We ran r²SCAN on Li₂CdTe₂ [P2₁/m, No. 11] (remark: doubtful) and found that its hole effective mass (harmonic mean over directions) is 0.499 m₀. When TaNb₃Mo₃Al [R3, No. 146] is calculated with HSE, the calculated bandgap is 0.00 eV.